DFT results

interstitial H in amorphous InGaZnO4 of low density (5.24 g/cm³), 168-atom sample no. 4; DD-PBE0 (remark: a learned potential made the glass; the activation energy is too high, to judge by measurements; the highest saddle's energy is only estimated); effective long-range hopping barrier with the deepest site as energy zero, charge +1 1.34 eV